{"compound": "gaseous TeBr3⁺", "system": "singlet, cation of: tellurium tribromide", "method": "ωB97X-D3(BJ)", "Te-Br distance (center to ligand) [Å]": 2.401, "smallest Br-Te-Br angle [degrees]": 99, "largest Br-Te-Br angle [degrees]": 100}
{"compound": "gas-phase dissociation Rh(acac)(C2H4) → Rh(acac) + C2H4", "system": "acac: acetylacetonato", "method": "B2GP-PLYP-D3(BJ)//ωB97X-D3(BJ)", "remark": "not checked against measurements; a ground state's spin is unsure", "bond dissociation energy at 0 K [eV]": 2.09}
{"compound": "reduced-density amorphous InGaZnO4 (ρ = 5.24 g cm⁻³)", "system": "In atom (bonded to 5 O; to 6 O without the defect; 2.32 Å from the defect) at an O vacancy holding one H (charge +1; as H on metal; the missing O was bonded to 2 In and 1 Ga; nearest metals Ga at 1.8 Å, In at 2.3 Å, In at 2.4 Å, Ga at 3.3 Å and In at 3.4 Å)", "method": "DFT-r2SCAN", "remark": "not checked against measurements; a learned potential made the glass; without the cell's charged background, about 0.2 eV higher per unit of positive charge; with the core hole its sign may differ", "initial-state In 1s binding-energy shift (relative to its element's mean in the defect-free film) [eV]": 0.15, "initial-state In 1s binding-energy shift (relative to the same atom without the defect) [eV]": 0.38}
{"compound": "wurtzite ZnO with Mg on 16.7% of the cation sites", "system": "(0001) film at +2% biaxial strain, one quasi-random Zn40Mg8O48 cell, single domain", "method": "DFT (LDA)", "remark": "not checked against measurements", "elastic constant C11 [GPa]": 211, "elastic constant C12 [GPa]": 123, "elastic constant C13 [GPa]": 112, "elastic constant C33 [GPa]": 177, "elastic constant C44 [GPa]": 44}
{"compound": "a-In–Ga–Zn–O with cation ratio In:Ga:Zn = 10:1:1", "system": "In atom (bonded to 7 O at 2.16 to 2.42 Å), defect-free, melt-quenched sample 2", "method": "HSE06 on r²SCAN geometries", "remark": "such values missed their lab check, which had only other elements; a learned potential made the glass", "quadrupole coupling C_Q of ¹¹⁵In [MHz]": -138}
{"compound": "TiN(111) bearing a full monolayer of O on the next N sites, one third of them capped with H, vs. amorphous SiO2 at 4.1 OH/nm²", "system": "initial uptake of HfCl4 after the inhibitor (dimethylamino)trimethylsilane (100 Pa; a layer with a one-molecule gap in each cell wherever it stays), precursor partial pressure 10 Pa", "method": "transition-state theory on rev-vdW-DF2//r²SCAN+rVV10 (no better than guessing on published processes)", "remark": "this method missed its lab check on sticking probabilities; first steps on ideal surfaces, not a film's selectivity; one patch of a glass that a learned potential made; the slab has a lower form; this approach missed its lab check on selectivity; uptake on SiO2 may be too high; uptake on oxidised TiN is rough", "log10 of the uptake rate on oxidised TiN over that on SiO2 (150 °C)": 3.1, "log10 of the uptake rate on oxidised TiN over that on SiO2 (250 °C)": 3.4}
{"compound": "a 4-atom Cu cluster on monolayer WSe2", "system": "lowest heaped or upright form", "method": "r²SCAN+rVV10", "shortest Cu-Cu distance within the cluster [Å]": 2.24, "shortest distance to a surface Se atom [Å]": 2.27, "net Bader charge on the cluster [e]": 0.26, "net Hirshfeld spin moment on the cluster [μB]": 0.0, "adhesion energy against the free cluster frozen in this shape (positive if bound) [eV]": 2.29}
{"compound": "surface reaction C2H4* → 2 CH2* over the Si-terminated (112) plane of tetragonal MoSi2", "method": "r²SCAN+rVV10//rev-vdW-DF2", "remark": "not checked against measurements", "reaction energy (each species adsorbed separately) [eV]": 0.08}